Calculated properties

Calculations on Zn and Ta co-doped wurtzite AlN (25% and 12.5% of cation sites, respectively) (relaxed lattice parameters and positions (zero stress), one Al₃₀Zn₁₂Ta₆N₄₈ SQS, no configurational averaging) with HSE06 hybrid DFT (remark: not checked against measurements) yield an a-axis length of 3.195 Å and a unit-cell parameter c of 5.079 Å.

Calculations on the reaction SiHCl3* → SiHCl2* + Cl* on Si-terminated C49-TiSi2(021) (axes a < c < b) with RPBE//rev-vdW-DF2 (remark: a lower path, on which other bonds change too, may exist; the saddle is mainly another motion than the bond's breaking; further bonds break past the saddle) yield an E_TS relative to the gas-phase reactant of 1.04 eV.

Calculations on a Zn atom (bonded to 4 O; 2.68 Å from the defect) at an O vacancy (charge +2; the missing O was bonded to 1 In and 2 Zn; nearest metals In at 2.4 Å, Zn at 2.4 Å, Zn at 2.7 Å, In at 3.6 Å and In at 3.7 Å) in amorphous In-Zn oxide (In:Zn = 5:1) with LAK on r2SCAN geometries (remark: such values missed their lab check; a learned potential made the glass) yield a ⁶⁷Zn NQCC (C_Q) of -23.9 MHz.

With rev-vdW-DF2, we obtain for Ir(CH3C(O)CC(CH3)O)(acac)2 adsorbed on Ir(111) precovered with 23.6 B per nm² (1.61 nm² cell, acac: acetylacetonate) (remark: the surface itself rearranges; the layer rearranges into a higher form than its reference, and a lower one may exist; the search may have missed a lower arrangement of the layer) a total net Bader charge summed over the adsorbate atoms of -3.11 e, a ΔΦ_ads of -1.33 eV and a harmonic ν_max of the adsorbate of 3090 1/cm.

Calculations on the reaction [CHO2]* + MoO2Cl2 → Cl* + [CHO2]MoO2Cl at a full inhibitor layer of HCOOH (bound by HCOOH + OH* → CHO2* + H2O; 4.1 per nm²) on amorphous SiO2 with 4.1 OH per nm² (1.45 nm² cell) with ωB97M-V//r2SCAN+rVV10 (remark: not checked against measurements; one patch of a glass that a learned potential made; the slab has a lower form) yield a reaction energy from the separated reactants to the adsorbed products of -0.27 eV and an energy of the separated products relative to the separated reactants of 0.38 eV.

Calculations on the reaction O-H* + MoOF4 → O-MoOF3* + HF on β-Si3N4(0001) with 6.0 OH and 6.0 NH per nm² (1.50 nm² cell) with rev-vdW-DF2//r2SCAN+rVV10 (remark: r2SCAN+rVV10 missed its lab check on barriers; from a constrained structure, not a true saddle; the slab has a lower form) yield a ΔE‡ relative to the separated reactants of 0.16 eV.

Calculations on an O atom (bonded to 2 In and 1 Ga; 2.95 Å from the defect) at an O vacancy holding one H (charge +1; as H on metal; the missing O was bonded to 1 In, 1 Ga and 1 Zn; nearest metals Ga at 1.8 Å, In at 2.3 Å, Zn at 2.6 Å, Ga at 3.3 Å and Zn at 3.5 Å) in amorphous indium gallium zinc oxide with an atomic ratio of In:Ga:Zn = 2:1:1 with r2SCAN meta-GGA (remark: such values missed their lab check; a learned potential made the glass) yield a ¹⁷O quadrupolar coupling constant C_Q of 3.91 MHz and an asymmetry parameter η of the electric field gradient tensor of 0.33.

Calculations on wurtzite GaN with Ca on 4.17% of the cation sites and Ta on 2.08% of the cation sites (stress-free, one quasi-random Ga45Ca2TaN48 cell, lowest unconstrained path found for polarization reversal in 48 formula units) with r2SCAN+rVV10 (remark: not checked against measurements) yield a barrier height for polarization switching of 112.7 meV per formula unit.

Calculations on the reaction O-H* + MoF6 → O-MoF5* + HF at a full inhibitor layer of butylphosphonic acid (bound by BuPO3H2 + OH* → PC4H10O3* + H2O; 5.4 per nm²), less one molecule per cell, on amorphous Al₂O₃ with 7.2×10¹⁴ OH/cm² (surface cell area 1.11 nm², p = 10 Pa) with transition-state theory on rev-vdW-DF2//r2SCAN+rVV10 (remark: not checked against measurements; one patch of a glass that a learned potential made; the reference layer relaxed to a lower form; the slab has a lower form; with estimated vibrations) yield a base-10 logarithm of the unimolecular rate constant from the adsorbed state in s⁻¹ at 400 °C of 1.6.

Calculations on CH₃CH(CH₃)CH₃ adsorption on Ru/Si-terminated CsCl-type RuSi(110) with rev-vdW-DF2 (remark: this method missed its lab check on binding energies) yield a G_ads (harmonic), 10 Pa, 200 °C of 0.62 eV, a G_ads (harmonic), 10 Pa, 300 °C of 0.84 eV and a G_ads (harmonic), 10 Pa, 400 °C of 1.07 eV.

Calculations on the coherent (111) twin boundary in titanium monoaluminide (P4/mmm) (2% biaxial tensile strain in the plane) with PBEsol on r2SCAN geometries (remark: not checked against measurements) yield a fault energy per unit area of 56.6 mJ/m².

Calculations on lone Mo atom on a substrate-free pristine 1H-NbS₂ single layer (at the saddle point for penetration through the sheet) with rev-vdW-DF2 yield a d_⊥ from the sheet mid-plane of 1.06 Å, a Bader effective charge of Mo, positive for electron loss of 0.96 e, a site-projected moment of Mo (Hirshfeld scheme) of 0.00 Bohr magnetons, a M_tot of 0 Bohr magnetons, a d_min(Mo–S) of 2.19 Å and a d_min(Mo–Nb) of 2.79 Å.

Calculations on an extra Sr atom in organosilicate glass (SiCOH) with CH2 as a quarter of its bridges (Fermi level at mid-gap) with r2SCAN+rVV10 on r2SCAN geometries (remark: not checked against measurements; the glass is a bond-switching model) yield a charge state with the lowest formation energy of 2 e.

Calculations on near-interface W_In in an a-HfO₂/a-In₃GaZn₂O₈ stack (z = 6.6 Å into amorphous In₃GaZn₂O₈, with z = 0 at interface 1) with HISS (remark: one site in one model; the glass itself may hold the carrier; the same calculation in HSE06 missed its lab check) yield a defect level (+3/+2) above E_V of a-In₃GaZn₂O₈ of 2.84 eV.

Calculations on a single gas-phase pair of neutral He and F atoms (lowest-lying state found, measured from the free-atom dissociation limit) with scalar-relativistic MP2 (remark: not checked against measurements) yield a two-body interaction energy at 0.05 Å separation of 3830.4 eV, a two-body interaction energy at 0.07 Å separation of 2469.3 eV, a two-body interaction energy at 0.1 Å separation of 1502.0 eV, a two-body interaction energy at 0.125 Å separation of 1073.8 eV, a two-body interaction energy at 0.15 Å separation of 799.0 eV and a two-body interaction energy at 0.2 Å separation of 473.4 eV.

Calculations on AlH₂(CH₃)(ads) on CoAl(110) with Al/Co termination with rev-vdW-DF2 (remark: this method missed its lab check on binding energies) yield a G_ads (harmonic), 10 Pa, 200 °C of -2.49 eV, a G_ads (harmonic), 10 Pa, 300 °C of -2.25 eV and a G_ads (harmonic), 10 Pa, 400 °C of -2.01 eV.